Crystal & System & Theory & Remark & Result \\
\hline
an α-In2Se3-type monolayer of AlGaSe2Te (Se-Al-Te-Ga-Se from the bottom) & the polar form is the one with its fourfold metal below, lowest form kept from a search in a 1×2 cell, on the polar form's lattice, space group Cm & r²SCAN+rVV10 & not checked against measurements; rough, as the gap is nearly or fully closed; the gap closes away from the polar form, so it's sensitive to the k-mesh; the polar form is unstable; only roughly relaxed, and may have returned to the polar or another known form & energy relative to the polar form -291.00 meV per 5-atom cell \\
α-In2Se3-structured AlInSe2Te monolayer ordered Se-Al-Te-In-Se from its bottom face & the polar form is the one with its fourfold metal below, lowest form kept from a search in a 2×2 cell, on the polar form's lattice, space group Cm & r²SCAN+rVV10 & not checked against measurements; only roughly relaxed, and may have returned to the polar or another known form & energy relative to the polar form -45.00 meV per 5-atom cell; magnitude of the electrostatic potential step across it 0.13 V; thickness between its outer atomic planes 6.98 Å \\
α-In2Se3-type monolayer AlInSe3 (Se-Al-Se-In-Se, bottom to top) & the polar form is the one with its fourfold metal below, in a form with sixfold metals and the middle anion off-centre, on its own relaxed lattice & DFT (PBEsol) & not checked against measurements & energy relative to the polar form -7.39 meV per 5-atom cell \\
an α-In2Se3-type monolayer of GaInS3 (S-Ga-S-In-S from the bottom) & the polar form is the one with its fourfold metal below, in a form that is polar, but stacked as AbBaC, on the polar form's lattice & DFT (PBEsol) & not checked against measurements & energy relative to the polar form 4.13 meV per 5-atom cell \\